Calculated properties

Calculations on Cs2HgBr4 (P21/c) with r2SCAN+rVV10 yield an electrons per atom (filled shells, Cs 5p) of 6.0, a band centre from the valence band top (filled shells, Cs 5p) of -6.73 eV, an electrons per atom (filled shells, Hg 5d) of 10, a band centre from the valence band top (filled shells, Hg 5d) of -5.51 eV, an electrons per atom (filled shells, Br 4p) of 5.6 and a band centre from the valence band top (filled shells, Br 4p) of -1.06 eV.
Calculations on AgRuSbO6 (C2/c) with DFT (r2SCAN) yield an electrons per atom (filled shells, Sb 5p) of 1.0, a band centre from the Fermi level (filled shells, Sb 5p) of -5.45 eV, an electrons per atom (filled shells, O 2p) of 4.9 and a band centre from the Fermi level (filled shells, O 2p) of -3.47 eV.